Simulation summary

ordered Ga₀.₅Al₀.₅P (P3m1) by GGA-PBE => low-frequency dielectric constant 11.6